We ran LDA on Mo₃As₂P (P-62c) and found that its computed electronic band gap is 0.00 eV. We ran r2SCAN on Cd3S2Te (Imm2) and found that its computed electronic band gap is 0.97 eV. We ran LDA (VWN) on Pb₄P₂IBr (P2/m) (in the Ba₄P₂IBr lattice) and found that its computed electronic band gap is 0.00 eV. When GeNb3C3Sn (Pmm2) (+1.5% biaxial strain in the (001) plane, other dimensions held) is calculated with HSE12s, the computed electronic band gap is 0.00 eV.